Computed values

crystal, case, theory, remark, result
interstitial O2 in low-density a-InGaZnO4 (4.75 g/cm³), "site next to a void, relaxing at q = 0 to triplet O2 with no O–metal bonds", HISS, "a learned potential made the glass; not checked against measurements, and a related check on crystals missed; one site in one model", transition level ε(0/-1) measured down from the CBM 0.80 eV
oxygen vacancy (V_O) in amorphous indium zinc oxide with In:Zn = 1:2, model 3 (156 atoms/cell), DD-PBE0, a learned potential made the glass; not checked against measurements, "E_CBM − ε(+2/0), each charge state in its own ground-state site 0.00 eV"
substitutional N at the O site in a-InGaZnO with In:Ga:Zn = 3:2:1, "first coordination shell of the O site before defect formation: Ga 1.91 Å, In 2.17 Å, In 2.21 Å, Zn 2.24 Å", HSE06 (relaxed in HSE06), "a learned potential made the glass; not checked against measurements, and a related check on crystals missed; the RPA puts such levels lower in energy; one site in one model", transition level ε(+1/-1) measured down from the CBM 1.01 eV
N on O's site in amorphous Ga-Zn oxide (Ga:Zn = 1:1), "at an O site originally bonded to Ga at 1.80 Å, Zn at 1.85 Å, Zn at 1.96 Å", HISS, "a learned potential made the glass; not checked against measurements, and a related check on crystals missed; one site in one model", transition level ε(+1/-1) measured down from the CBM 1.67 eV; transition level ε(+1/-1) measured from the VBM 2.32 eV
amorphous Ga-Zn-O (Ga:Zn = 2:1) containing one interstitial O2 molecule, "adjacent to a void, where the 0 charge state is a spin-triplet O2 molecule with one O coordinated to Zn at 2.34 Å and the other to no cation", HSE06 hybrid DFT, "a learned potential made the glass; not checked against measurements, and a related check on crystals missed; one site in one model", transition level ε(-1/-2) measured down from the CBM 0.67 eV
a-Ga2O3 with interstitial O, "at a site where it relaxes in charge state 0 to a peroxide ion, with O–Ga bonds of 1.86 and 2.16 Å on one O and 1.90 and 2.16 Å on the other", HSE06 (relaxed in HSE06), "a learned potential made the glass; not checked against measurements, and a related check on crystals missed; one site in one model", transition level ε(0/-1) measured down from the CBM 0.61 eV; transition level ε(-1/-2) measured down from the CBM 1.95 eV; transition level ε(0/-2) measured from the VBM 2.43 eV; transition level ε(0/-1) measured from the VBM 3.10 eV; transition level ε(-1/-2) measured from the VBM 1.76 eV
oxygen interstitial (O_i) in a-In-Ga-Zn-O with In:Ga:Zn = 1:1:2, "at a site where it rests at charge 0 as a peroxide ion, with O bonded to Zn at 1.98 Å, In at 2.30 Å, In at 2.33 Å, and O bonded to Zn at 2.05 Å, Zn at 2.30 Å", DD-PBE0, "a learned potential made the glass; not checked against measurements, and a related check on crystals missed; a single hole may be bound too weakly; one site in one model", transition level ε(0/-1) measured down from the CBM 1.42 eV; transition level ε(-1/-2) measured down from the CBM 2.08 eV; transition level ε(0/-1) measured from the VBM 1.99 eV; transition level ε(-1/-2) measured from the VBM 1.33 eV
H interstitial in an amorphous In-Ga mixed oxide (In:Ga = 2:1 by moles of metal), model 6 (180 atoms/cell), DD-PBE0, a learned potential made the glass; not checked against measurements, "E_CBM − ε(+1/-1) for the lowest-energy site at each q (hydride only at q = -1) -0.71 eV; E_CBM − ε(+1/-1), each charge state in its own ground-state site -0.20 eV"
N on O's site in amorphous In-Ga oxide (In:Ga = 1:2), "at an O site originally bonded to Ga at 1.84 Å, Ga at 1.88 Å, In at 2.17 Å", HSE06 (relaxed in HSE06), "a learned potential made the glass; not checked against measurements, and a related check on crystals missed; one site in one model; includes a lasting rearrangement of the glass", transition level ε(+1/0) measured down from the CBM 0.74 eV; transition level ε(+1/-1) measured from the VBM 2.01 eV; transition level ε(+1/0) measured from the VBM 2.11 eV
O-site F in amorphous In-Zn mixed oxide ([In]:[Zn] = 1:1), "O site, defect-free cell: d(O–Zn) = 1.96, 2.22 Å, d(O–In) = 2.09, 2.14 Å", r2SCAN meta-GGA, a learned potential made the glass; not checked against measurements; one site in one model; in a larger cell the conduction band may take its electrons; includes a lasting rearrangement of the glass, transition level ε(+1/-1) measured down from the CBM -1.43 eV
hydrogen interstitial (H_i) in a-In-Ga-Zn-O with In:Ga:Zn = 1:1:4, sample average, HISS, "a learned potential made the glass; not checked against measurements; some of its traps are shallow in r2SCAN, and may ionise in a larger cell", "E_CBM − ε(+1/-1), each charge state in its own ground-state site -0.29 eV"
self-trapped holes (a peroxide at charge +2) in amorphous In-Ga oxide (In:Ga = 1:1), "on atoms within a few Å of an O site at the top of the valence band, originally bonded to Ga at 1.85 Å, In at 2.02 Å, In at 2.22 Å", HISS, "a learned potential made the glass; not checked against measurements, and a related check on crystals missed; one site in one model", transition level ε(+2/0) measured down from the CBM 1.70 eV; transition level ε(+2/0) measured from the VBM 1.84 eV